layer of atomic F on the Al-terminated γ-TiAl(110) surface, indices of the four-atom cell, 4.4 F atoms/nm²
functional: rev-vdW-DF2
remark: this method missed its lab check on pure metals
mean adsorption energy per F atom, F taken from gaseous HF minus ½ H2, negative if exothermic: -1.71 eV